DFT results

Compound  Space group  Functional  Remark  Formation enthalpy [eV per atom]
Ti2VIr2CoAl2  I222  PET-OMat-S (machine-learned potential)  -  -0.7
NbV2Ge  Ama2  DFT-r2SCAN  -  -0.3
Ga4P3N  Pm-3m  DFT-PBEsol  -  0.2
WTiSn2Se8  C2/m  TPSS  doubtful: it includes the strain energy of another functional's geometry  -0.5
Sr4Ag6AlGa  Fmm2  DFT-HSE06  -  -0.3
Mg2ScN  R-3m  r²SCAN+SOC  -  -0.4
Nb3Ga2  P4/mbm  DFT (LDA)  -  -0.4
La4Ru4AlGa  C2  PET-OMat-S (machine-learned potential)  -  -0.4